## cubic CoGe, at 8 GPa
DFT-r2SCAN results
V/N: 11.5 Å^3/atom